Computed values

rock-salt ZrN (Fm-3m), (001) surface | DFT (r2SCAN) | vacuum work function 2.10 eV; vs experiment: ZrN (Fm-3m): work function 3.9 eV
Mo1 O8 V2 (Cmm2) | hybrid DFT (HSE06) | computed smallest valence-to-conduction band separation at the same k-point 2.61 eV